First-principles data

copper dialuminide (CuAl₂) (I4/mcm), randomly located oxygen interstitial defects (O_i), 6.2 defects per 100 lattice sites by DFT-PBEsol → smallest nearest-neighbour separation between oxygen atoms 4.36 Å, minimum O–Cu nearest-neighbor distance 3.04 Å, minimum O–Al nearest-neighbor distance 1.88 Å, smallest nearest-neighbour separation between copper atoms 2.35 Å, minimum Cu–Al nearest-neighbor distance 2.45 Å, smallest nearest-neighbour separation between aluminum atoms 2.61 Å